First-principles data

## Ni2AlP in P21/c
r²SCAN results
density: 5.97 g/cm³
energy above competing phases: 48 meV/atom
cohesive energy: 4.63 eV/atom
states at Fermi level: 0.28 per eV per atom

## Sr2AgP in R-3m
r²SCAN results
density: 3.95 g/cm³
energy above competing phases: 121 meV/atom
cohesive energy: 3.23 eV/atom

## Li17EuTa18O35N in Cm
r²SCAN results
volume: 10 Å³ per atom

## Ag$_2$TiS$_3$ in Cmce
r2SCAN+rVV10 results
net magnetic moment: 0.0 μB per atom

## CdZn$_2$S$_3$ in Cc
r2SCAN+rVV10 results
formation energy: -0.9 eV per atom

## HgF$_2$·H$_2$O in Pnma
r2SCAN+rVV10 results
bulk modulus: 37 GPa

## CsYHf$_2$Zr$_2$N$_6$ in P$\bar{3}$m1
GGA-PBEsol results
shear modulus: 103 GPa
Young's modulus: 257 GPa

## LaAlN$_2$ in P4/nmm, (100) slab
r2SCAN+rVV10 results
surface energy: 1.6 J/m²

## Cu6MgO8 in Fm-3m, neutral O vacancy, O-rich
r²SCAN results
formation energy: 2.1 eV

## YScO$_3$ in R$\bar{3}$
HSE06 results
theoretical band gap: 6.2 eV
lab value: YScO3 (phase not stated): band gap 5.8 eV (film, co-sputtered on Ge)

## TiWO$_4$ in P2/c
r2SCAN+U results
largest atomic moment: 0.86 μB
magnetisation: 0.00 T
lead of parallel spins over the best other order: -4 meV per magnetic atom

## karrooite (MgTi$_2$O$_5$) in Cmcm
r2SCAN+U results
net magnetic moment: 0.0 μB per atom

## Pt$_8$Ge in P$\bar{3}$1m
r²SCAN results
shear modulus: 34 GPa
Young's modulus: 99 GPa

## PbBi$_3$Ge$_5$O$_{14}$(AsO$_4$) in P1
HSE06 results
formation energy: -1.5 eV per atom

## Na2BeSiSe4 in C2/c, (223) surface
r²SCAN results
surface energy: 0.2 J/m²

## KLa3Te4 in P63/mmc, (0001) surface
r2SCAN+rVV10 results
work function: 1.0 eV